Task: estimate the r2SCAN result for Fr2Na3H5 in C2/m.
Answer: occupation n_1s per H atom 1.6 and band center ε_1s − E_VBM of occupied H states -0.62 eV

Task: estimate the r2SCAN result for La2TiAu3Al4 in P-4m2.
Answer: occupation n_5d per La atom 2.2, occupied La 5d band centre relative to EF -2.10 eV, occupation n_4f per La atom 0.2, occupied La 4f band centre relative to EF -1.56 eV, occupation n_3d per Ti atom 2.8 and occupied Ti 3d band centre relative to EF -0.98 eV

Q: What does r2SCAN+rVV10 give for TlAcSnCl6 in P42nm?
A: The occupation n_5s per Sn atom is 1.9, the band center ε_5s − E_VBM of occupied Sn states is -4.45 eV, the occupation n_5p per Sn atom is 1.3, the occupation n_3p per Cl atom is 5.4 and the band center ε_3p − E_VBM of occupied Cl states is -2.45 eV.

Q: What does r2SCAN+U give for BaPuCl6 in R-3?
A: The occupation n_5p per Ba atom is 6.0, the band center ε_5p − E_VBM of occupied Ba states is -10.86 eV, the occupation n_6d per Pu atom is 2.2, the occupation n_5f per Pu atom is 4.8, the band center ε_5f − E_VBM of occupied Pu states is -1.48 eV and the occupation n_3p per Cl atom is 5.4.

Q: What does r2SCAN give for ZrRhAuZn in I-4m2?
A: The occupation n_4d per Zr atom is 3.2, the occupied Zr 4d band centre relative to EF is -3.25 eV, the occupation n_4d per Rh atom is 8.5, the occupied Rh 4d band centre relative to EF is -2.97 eV, the occupation n_5d per Au atom is 9.5 and the occupied Au 5d band centre relative to EF is -6.06 eV.

Task: estimate the r2SCAN+rVV10 result for BeCdSn2As4 in I-4.
Answer: occupation n_4d per Cd atom 10, band center ε_4d − E_VBM of occupied Cd states -8.53 eV, occupation n_5s per Sn atom 1.3, band center ε_5s − E_VBM of occupied Sn states -7.99 eV, occupation n_5p per Sn atom 2.2 and occupation n_4s per As atom 1.6

Task: estimate the r2SCAN+rVV10 result for PtAuInTe3 in Cmcm.
Answer: occupation n_5d per Pt atom 8.9, occupied Pt 5d band centre relative to EF -3.68 eV, occupation n_5d per Au atom 9.6, occupied Au 5d band centre relative to EF -4.81 eV, occupation n_5s per In atom 1.5 and occupied In 5s band centre relative to EF -5.05 eV

Task: estimate the r2SCAN result for LaCuIn5 in P4/mmm.
Answer: occupation n_5d per La atom 2.5, occupied La 5d band centre relative to EF -2.47 eV, occupation n_4f per La atom 0.2, occupied La 4f band centre relative to EF -1.13 eV, occupation n_3d per Cu atom 9.7 and occupied Cu 3d band centre relative to EF -3.46 eV

Q: What does r2SCAN+U give for TlAgPuCl5 in C2/c?
A: The occupation n_5f per Pu atom is 5.2, the band center ε_5f − E_VBM of occupied Pu states is -0.57 eV, the occupation n_3p per Cl atom is 5.4 and the band center ε_3p − E_VBM of occupied Cl states is -2.83 eV.

Task: estimate the r2SCAN+rVV10 result for AuSbSe in Pc.
Answer: occupation n_4p per Se atom 4.5 and band center ε_4p − E_VBM of occupied Se states -3.41 eV

Task: estimate the r2SCAN result for AgBi2TeO8 in C2/m.
Answer: occupation n_4d per Ag atom 9.2, occupied Ag 4d band centre relative to EF -4.04 eV, occupation n_6s per Bi atom 1.6, occupied Bi 6s band centre relative to EF -8.80 eV, occupation n_6p per Bi atom 1.2 and occupied Bi 6p band centre relative to EF -5.02 eV

Q: What does r2SCAN+rVV10 give for C7H8ClNO3S in Cc?
A: The occupation n_2p per N atom is 3.9, the band center ε_2p − E_VBM of occupied N states is -7.10 eV, the occupation n_3p per S atom is 1.4, the band center ε_3p − E_VBM of occupied S states is -6.16 eV, the occupation n_3p per Cl atom is 5.1 and the band center ε_3p − E_VBM of occupied Cl states is -2.87 eV.

Q: What does r2SCAN give for SrAu in Pnma?
A: The occupation n_5d per Au atom is 9.9 and the occupied Au 5d band centre relative to EF is -4.67 eV.

Task: estimate the r2SCAN result for KTlSnF6 in P-31c.
Answer: occupation n_3p per K atom 6.0, band center ε_3p − E_VBM of occupied K states -10.48 eV, occupation n_6s per Tl atom 1.9, band center ε_6s − E_VBM of occupied Tl states -1.38 eV, occupation n_6p per Tl atom 0.3 and band center ε_6p − E_VBM of occupied Tl states -2.80 eV

Q: What does r2SCAN+rVV10 give for C14H15F6IrO in P-1?
A: The occupation n_2p per O atom is 4.4, the band center ε_2p − E_VBM of occupied O states is -6.10 eV, the occupation n_2p per F atom is 5.1 and the band center ε_2p − E_VBM of occupied F states is -6.91 eV.

Task: estimate the r2SCAN result for La2Pt4ZnSb3 in P-4m2.
Answer: occupation n_5d per La atom 2.2, occupied La 5d band centre relative to EF -2.61 eV, occupation n_4f per La atom 0.2, occupied La 4f band centre relative to EF -1.96 eV, occupation n_5d per Pt atom 9.1 and occupied Pt 5d band centre relative to EF -3.66 eV

Q: What does r2SCAN give for V4ZnGaN2 in P-6m2?
A: The occupation n_4p per Ga atom is 2.3, the occupied Ga 4p band centre relative to EF is -3.83 eV, the occupation n_2p per N atom is 4.1 and the occupied N 2p band centre relative to EF is -6.50 eV.

Q: What does r2SCAN give for LuRuO4 in P21/c?
A: The occupation n_5d per Lu atom is 1.1, the band center ε_5d − E_VBM of occupied Lu states is -3.51 eV, the occupation n_4f per Lu atom is 14, the band center ε_4f − E_VBM of occupied Lu states is -2.28 eV, the occupation n_4d per Ru atom is 5.6 and the band center ε_4d − E_VBM of occupied Ru states is -4.15 eV.

Q: What does r2SCAN give for La2CuZn4Al3 in P-4m2?
A: The occupation n_5d per La atom is 2.5, the occupied La 5d band centre relative to EF is -1.98 eV, the occupation n_4f per La atom is 0.1, the occupied La 4f band centre relative to EF is -1.50 eV, the occupation n_3d per Cu atom is 9.7 and the occupied Cu 3d band centre relative to EF is -2.78 eV.

Q: What does r2SCAN give for Ag3SbI2F6 in C2/m?
A: The occupation n_4d per Ag atom is 9.9, the band center ε_4d − E_VBM of occupied Ag states is -2.40 eV, the occupation n_5s per Sb atom is 0.6, the band center ε_5s − E_VBM of occupied Sb states is -10.03 eV, the occupation n_5p per Sb atom is 0.8 and the band center ε_5p − E_VBM of occupied Sb states is -6.90 eV.

Q: What does r2SCAN give for Zr5Fe4Ir in P4/mmm?
A: The occupation n_4d per Zr atom is 3.1, the occupied Zr 4d band centre relative to EF is -2.25 eV, the occupation n_5d per Ir atom is 8.0, the occupied Ir 5d band centre relative to EF is -3.45 eV, the occupation n_3d per Fe atom is 6.8 and the occupied Fe 3d band centre relative to EF is -1.83 eV.

Task: estimate the r2SCAN result for Sr3Al2Si3 in Cmcm.
Answer: occupation n_3p per Al atom 2.6, occupied Al 3p band centre relative to EF -2.84 eV, occupation n_3p per Si atom 3.5 and occupied Si 3p band centre relative to EF -2.73 eV

Task: estimate the r2SCAN result for La2Pt6Sn in C2/m.
Answer: occupation n_5d per La atom 2.1, occupied La 5d band centre relative to EF -3.35 eV, occupation n_4f per La atom 0.2, occupied La 4f band centre relative to EF -2.57 eV, occupation n_5d per Pt atom 9.0 and occupied Pt 5d band centre relative to EF -3.33 eV

Task: estimate the r2SCAN result for Mg5Ag4In in P4/mmm.
Answer: occupation n_4d per Ag atom 9.9, occupied Ag 4d band centre relative to EF -5.45 eV, occupation n_5s per In atom 1.5, occupied In 5s band centre relative to EF -5.44 eV, occupation n_5p per In atom 2.9 and occupied In 5p band centre relative to EF -2.95 eV

Task: estimate the r2SCAN result for ScRuIrGa in Pmmm.
Answer: occupation n_3d per Sc atom 1.9, occupied Sc 3d band centre relative to EF -2.66 eV, occupation n_4d per Ru atom 7.5, occupied Ru 4d band centre relative to EF -1.83 eV, occupation n_5d per Ir atom 8.1 and occupied Ir 5d band centre relative to EF -2.78 eV

Q: What does r2SCAN+rVV10 give for C10H20Cl2N4Pd in P21/c?
A: The occupation n_2p per C atom is 2.8, the band center ε_2p − E_VBM of occupied C states is -5.79 eV, the occupation n_3p per Cl atom is 5.5 and the band center ε_3p − E_VBM of occupied Cl states is -2.30 eV.

Task: estimate the r2SCAN+rVV10 result for Rb2TeI4 in I4/mmm.
Answer: occupation n_4p per Rb atom 6.0, band center ε_4p − E_VBM of occupied Rb states -10.56 eV, occupation n_5s per Te atom 2.0, band center ε_5s − E_VBM of occupied Te states -10.55 eV, occupation n_5p per Te atom 3.8 and band center ε_5p − E_VBM of occupied Te states -2.35 eV

Task: estimate the r2SCAN+rVV10 result for C30H30CoN4O10 in P-1.
Answer: occupation n_2p per C atom 2.7, band center ε_2p − E_VBM of occupied C states -5.67 eV, occupation n_2p per O atom 4.5 and band center ε_2p − E_VBM of occupied O states -4.71 eV

Task: estimate the r2SCAN result for CsBaF3 in C2/c.
Answer: occupation n_5p per Cs atom 5.9, band center ε_5p − E_VBM of occupied Cs states -5.08 eV, occupation n_5p per Ba atom 5.9, band center ε_5p − E_VBM of occupied Ba states -8.44 eV, occupation n_2p per F atom 5.8 and band center ε_2p − E_VBM of occupied F states -0.67 eV

Q: What does r2SCAN+U give for GaCrGeO6 in P42nm?
A: The occupation n_4s per Ge atom is 0.6, the occupied Ge 4s band centre relative to EF is -8.19 eV, the occupation n_4p per Ge atom is 0.9, the occupied Ge 4p band centre relative to EF is -5.23 eV, the occupation n_2p per O atom is 4.9 and the occupied O 2p band centre relative to EF is -3.28 eV.

Q: What does r2SCAN+rVV10 give for PbEu2SnTe4 in P4/mmm?
A: The occupation n_6s per Pb atom is 1.9, the band center ε_6s − E_VBM of occupied Pb states is -8.50 eV, the occupation n_6p per Pb atom is 1.8, the occupation n_5d per Eu atom is 1.4, the occupation n_4f per Eu atom is 6.9 and the band center ε_4f − E_VBM of occupied Eu states is -0.15 eV.

Q: What does r2SCAN give for LaNiPdAl in R3m?
A: The occupation n_5d per La atom is 2.1, the occupied La 5d band centre relative to EF is -2.37 eV, the occupation n_4f per La atom is 0.2, the occupied La 4f band centre relative to EF is -1.91 eV, the occupation n_3d per Ni atom is 8.9 and the occupied Ni 3d band centre relative to EF is -1.74 eV.